Calculated properties

dicalcium stannate in Pbam, orthorhombic, gadolinium at the calcium position, 1 of 8 replaced; B3LYP (remark: doubtful); net spin magnetization integrated over the cell: 6.5 μB; maximum site-projected spin moment: 6.834 μB
Cu10Sn5Te13I2 in P1, triclinic, distant pair; r²SCAN; lattice parameter along the a axis: 9.700 angstrom; b-axis lattice constant: 9.856 angstrom; unit-cell edge length c: 10.61 angstrom; shortest I–I distance: 5.908 angstrom
Mg3Zn3S4Se2 in Cm, monoclinic, neutral zinc-site vacancy (site 2 of 3), 36-atom supercell; PBEsol; calculated width of the largest electronic gap close to E_F: 1.129 eV; calculated HOMO-LUMO energy gap ΔE_HL: 1.129 eV
IrAl3 in P42/mnm, tetragonal, platinum at the iridium position, 1 of 8 replaced; r²SCAN; ΔE_sub: 0.49 eV
In2AsSb(110) surface in Pmc21, orthorhombic, slab thickness = 11.6 Å; TM; VBM depth below vacuum: 4.73 eV
1T-hafnium disulphide, germanium at the sulfur position, x_Ge = 5.56%; r2SCAN+D3(BJ) (remark: doubtful); unit-cell edge length c: 5.823 angstrom; volume change per atom: -1.104 %
Y7CoIrTe2 in Cm, monoclinic; PBEsol; formation energy from the elements: -0.78 eV per atom
PdTl2BrCl5 in I4mm, tetragonal; HSE06; mass per unit volume: 5.043 g/cm³; mean nearest-neighbor separation: 2.603 angstrom; lattice parameter along the a axis: 7.114 angstrom; unit-cell edge length c: 10.05 angstrom; nearest-neighbor distance averaged over Cl atoms: 2.314 angstrom; nearest-neighbor distance averaged over Br atoms: 2.446 angstrom